Sr7Bi16CuO48 [C2/m, #12]
functional: HSE06
remark: the magnetic order is undecided
largest atomic magnetic moment: 0.80 Bohr magnetons
spontaneous magnetization: 0.01 T

Ni47PdCu16 [I4/mmm, #139]
functional: r²SCAN
remark: the magnetic order is undecided
largest atomic magnetic moment: 0.62 Bohr magnetons
spontaneous magnetization: 0.45 T
magnitude of the spin polarization at the Fermi level: 60 %